Calculated properties

Formula	Symmetry	Case	Functional	E_vac − E_CBM [eV]
orthorhombic CdBa2As2(100) surface	Cmc2_1	9.1 Å thick	HSE06@PBE	2.69